Simulation summary

GGA-PBEsol run on SrAl2ZrO6 (R32, #155) finished: lowest optical phonon frequency at Γ (imaginary shown as negative) = -220.0 cm^-1
GGA-PBEsol run on Fe7InN2 (Fm-3m, #225) finished: lowest optical phonon frequency at Γ (imaginary shown as negative) = 96.31 cm^-1